Simulation summary

DFT (PBEsol) run on MnFeCo4Ni2 (P3m1), +2% biaxial strain in the (0001) plane, other dimensions held finished: mean distance to the nearest neighbour = 2.436 Å, shortest distance from Mn to its first shell of neighbours = 2.389 Å, longest distance from Mn to its first shell of neighbours = 2.502 Å
DFT (PBEsol) run on WNbS4, atomically thin sheet, +3% biaxial strain in its plane finished: work function = 6.02 eV
DFT-LDA run on MgZnSSe (R3m) finished: shear modulus (Hill average) = 48.16 GPa, Young's modulus (Hill average) = 121.5 GPa, elastic constant C11 = 148.7 GPa, elastic constant C12 = 57.22 GPa, elastic constant C13 = 50.66 GPa
DFT-LDA run on TiCrCN (Pmmm) finished: net magnetic moment = 0.00 μB/atom
DFT (PBE) run on Mo2WHfN4 (P2/m) finished: shortest distance from W to its first shell of neighbours = 2.190 Å, longest distance from W to its first shell of neighbours = 2.192 Å
MACE-MPA-0 (machine-learned potential) run on AlBa2SbO6 (P4/mmm) finished: elastic constant C44 = 110.1 GPa, Poisson's ratio (Hill average) = 0.227, longitudinal speed of sound in a polycrystal = 6.240 km/s, transverse speed of sound in a polycrystal = 3.707 km/s, elastic Debye temperature = 514.9 K
r2SCAN meta-GGA run on ordered Sc0.8In0.2N (R-3m) finished: theoretical smallest direct gap = 1.790 eV
r2SCAN meta-GGA run on Th3Si2 (P4/mbm), -2% biaxial strain in the (100) plane finished: lattice constant c = 4.086 Å, density = 9.970 g/cm³, mean distance to the nearest neighbour = 2.844 Å, shortest distance from Th to its first shell of neighbours = 3.072 Å, longest distance from Th to its first shell of neighbours = 3.557 Å, strain normal to the (100) plane = 1.426 %; vs measured: unstrained Th3Si2 (D5a, P4/mbm): density = 9.8 g/cm³ (calculated from lattice constants, X-ray); unstrained Th3Si2 (P4/mbm): a = 7.84, c = 4.152 Å (x-ray diffraction)
MACE-MPA-0 (machine-learned potential) run on cadmium sulfide (CdS) (P63mc), on the lattice of CdSe finished: shear modulus (Hill average) = 16.78 GPa, Young's modulus (Hill average) = 41.11 GPa, elastic constant C11 = 47.97 GPa, elastic constant C12 = 16.00 GPa, elastic constant C13 = 10.63 GPa, elastic constant C33 = 53.86 GPa; vs measured: unstrained CdS (P63mc): shear modulus = 15 GPa, Young's modulus = 42 GPa; unstrained CdS (hexagonal (6mm), P63mc): C12 = 52.1 GPa (single crystal); unstrained CdS (hexagonal, P63mc): C13 = 47.9 GPa (single crystal, 293 K, ultrasonic); unstrained CdS (wurtzite, P63mc): C11 = 84.3 GPa, C33 = 91.83 GPa (single crystal, 300 K, adiabatic)
DFT (PBEsol) run on AgPt (P63/mmc) finished: bulk modulus = 198 GPa
r2SCAN+D3(BJ)-ATM run on Ti2ZrBa3O9 (Amm2), +2% biaxial strain in the (001) plane finished: mean electron effective mass = 0.94 m_e
DFT-LDA run on SnPb4Se5 (I4/mmm), +0.8% biaxial strain in the (001) plane finished: energy relative to the unstrained cell = 1.684 meV/atom, mean in-plane stress, positive in tension = 1.172 GPa
r2SCAN meta-GGA run on PdCu2In3 (R3m), at 4 GPa finished: volume = 18.4 Å³/atom
PBE+D3(BJ) run on AlB2N2P (P-6m2), at 1 GPa finished: lattice constant a = 2.986 Å, density = 2.389 g/cm³, mean distance to the nearest neighbour = 1.724 Å, shortest distance from N to its first shell of neighbours = 1.724 Å, longest distance from N to its first shell of neighbours = 1.724 Å
PBE+D3(BJ) run on ZnSn2CuO4 (P4mm) finished: volume = 14.5 Å³/atom
r2SCAN meta-GGA run on Ge2SbInTe5 (P3m1), P3m1 order with 30% unlike pairs finished: density of states within about 0.4 eV of the Fermi level = 0.240 states/eV per atom